| formula | case | theory | remark | Arrhenius activation energy of molecular desorption (250 °C) [eV] | log10 of the prefactor of molecular desorption in s⁻¹ (250 °C) | log10 of the rate constant of molecular desorption in s⁻¹ (150 °C) | log10 of the rate constant of molecular desorption in s⁻¹ (250 °C) |
|---|---|---|---|---|---|---|---|
| clean Cu(111) | (benzene)(1,3-cyclohexadiene)ruthenium adsorbed on a full inhibitor layer of aniline (bound by aniline → C6H6N* + ½ H2; 5.4 per nm²), less one molecule per cell,, cell footprint 1.48 nm² | transition-state theory on r²SCAN+rVV10 | not checked against measurements; with estimated vibrations | 0.57 | 17.9 | 11.1 | 12.4 |